Formula  Case  Functional  Remark  Result
the reaction Mo(C6H6)2* → Mo(cyclo[CCHCHCHCHCH])(C6H6)* + H* on Mo(321) precovered with 10.8 H per nm²  1.67 nm² cell  harmonic transition-state theory on RPBE//rev-vdW-DF2  may be too fast, as any rise to the separated fragments isn't counted  log10(reaction probability per collision from the gas) at 300 °C, site blocking by the layer ignored -8.9
H3PO4-mediated Hf–O bond scission in the HfO2 model cluster Hf(OH)3-OHf(OH)3 in water  2 added explicit waters, c(etchant) = 1 mol/L, via initial addition of the new group to the metal  PBE0-D3(BJ)/SMD//B3LYP-D4  this method missed its lab check; includes the metal's uptake of water; the metal may hold too few waters; forms with a further bridge, which can be much lower, were left out  Gibbs energy of the fourth intermediate relative to the separated reactants, with the bond whole and a new group other than water on the metal, 25 °C -131.9 kJ/mol; relative free energy ΔG of the Hf–O bond-breaking transition state TS5 at 25 °C (separated reactants taken as zero) -87.6 kJ/mol; G(product complex) − G(separated reactants) at 25 °C -95.3 kJ/mol